DFT results

NaPd3H (space group Pm-3m) (compare: mixture) was studied in GGA-PBE, where its band gap in PBE equals 0.00 eV.
Cs2BiSe6 (cesium bismuth selenide) (space group R-3, rhombohedral) was studied in r²SCAN+rVV10, where its formation energy equals -0.7 eV/atom.